First-principles data

Crystal; Space group; System; Theory; Remark; Formation energy [eV]
tetragonal AlNbHf2; No. 123; neutral antisite Nb on the Hf sublattice, 32-atom cell, μ_i = μ_i(pure element); rev-vdW-DF2; doubtful: it includes the strain energy of another functional's geometry; 0.1